DFT results

gaseous TaCl4(NH2)⁺ (doublet, cation of: amidotetrachlorotantalum) was studied in ωB97X-D3(BJ), where its net spin population on the amido moiety in the Hirshfeld scheme equals 0.91.